Computed values

Calculations on orthorhombic BaHo2O5Zn [Pnma] with r2SCAN meta-GGA (remark: without LO-TO splitting) yield a highest optical phonon frequency at Γ of 610 cm-1.
Calculations on monoclinic Ba2O8Ru3 [C2/m] with r2SCAN meta-GGA (remark: without LO-TO splitting) yield a highest optical phonon frequency at Γ of 617 cm-1.
Calculations on CaP4O11 [P21/c] with r2SCAN meta-GGA (remark: without LO-TO splitting) yield a highest optical phonon frequency at Γ of 1399 cm-1.
With r2SCAN meta-GGA, we obtain for monoclinic AlO6ScY2 [P21/c] (remark: without LO-TO splitting) a highest optical phonon frequency at Γ of 696 cm-1.
With r²SCAN+U, we obtain for orthorhombic CrO3Pu [Pnma] (remark: without LO-TO splitting) a highest optical phonon frequency at Γ of 723 cm-1.
With r2SCAN meta-GGA, we obtain for AuIn2 [Fm-3m] (remark: without LO-TO splitting) a highest optical phonon frequency at Γ of 119 cm-1.
Calculations on BaAu2SnSe3S [P1] with r²SCAN+rVV10 (remark: without LO-TO splitting) yield a highest optical phonon frequency at Γ of 322 cm-1.
Calculations on monoclinic Ba5LaO6 [C2/m] with r2SCAN meta-GGA (remark: without LO-TO splitting) yield a highest optical phonon frequency at Γ of 370 cm-1.
Calculations on tetragonal Li4NpO5 [I4/m] with r2SCAN meta-GGA (remark: without LO-TO splitting) yield a highest optical phonon frequency at Γ of 707 cm-1.
Calculations on orthorhombic LaNO2Ti [I212121] with r2SCAN meta-GGA (remark: has imaginary modes; without LO-TO splitting) yield a highest optical phonon frequency at Γ of 859 cm-1.
With r2SCAN meta-GGA, we obtain for orthorhombic InS5Sr2Y [Cmc21] (remark: without LO-TO splitting) a highest optical phonon frequency at Γ of 369 cm-1.
Calculations on monoclinic Au2GaNiO6 [C2/c] with r²SCAN+U (remark: without LO-TO splitting) yield a highest optical phonon frequency at Γ of 741 cm-1.
Calculations on AgNiF3 [Cmcm] with r²SCAN+U (remark: without LO-TO splitting) yield a highest optical phonon frequency at Γ of 492 cm-1.
Calculations on BaBi2O4 [R-3m] with r²SCAN+rVV10 (remark: without LO-TO splitting) yield a highest optical phonon frequency at Γ of 689 cm-1.
With r2SCAN meta-GGA, we obtain for orthorhombic Cs4F10Mg3 [Cmce] (remark: without LO-TO splitting) a highest optical phonon frequency at Γ of 541 cm-1.
With r2SCAN meta-GGA, we obtain for hexagonal PtSi3Y2 [P6/mmm] (remark: without LO-TO splitting) a highest optical phonon frequency at Γ of 486 cm-1.
With r2SCAN meta-GGA, we obtain for trigonal As2O8SrZr [P-3m1] (remark: has imaginary modes; without LO-TO splitting) a highest optical phonon frequency at Γ of 994 cm-1.
Calculations on Ba2YTaO6 [I4/m] with r2SCAN meta-GGA (remark: without LO-TO splitting) yield a highest optical phonon frequency at Γ of 815 cm-1.
Calculations on orthorhombic B3CoLaO7 [Cmme] with r²SCAN+U (remark: without LO-TO splitting) yield a highest optical phonon frequency at Γ of 1154 cm-1.
Calculations on monoclinic Ag2S5Sr2Zr [C2/m] with r2SCAN meta-GGA (remark: without LO-TO splitting) yield a highest optical phonon frequency at Γ of 335 cm-1.
With r2SCAN meta-GGA, we obtain for CuNbO3 [C2/m] (remark: without LO-TO splitting) a highest optical phonon frequency at Γ of 883 cm-1.
Calculations on tetragonal CoMg6O8Zn [P4/mmm] with r²SCAN+U (remark: without LO-TO splitting) yield a highest optical phonon frequency at Γ of 625 cm-1.
With r2SCAN meta-GGA, we obtain for rhombohedral IrN6Na3O12 [R-3m] (remark: without LO-TO splitting) a highest optical phonon frequency at Γ of 1493 cm-1.
With r2SCAN meta-GGA, we obtain for Cs3GeF7 [P4/mbm] (remark: without LO-TO splitting) a highest optical phonon frequency at Γ of 608 cm-1.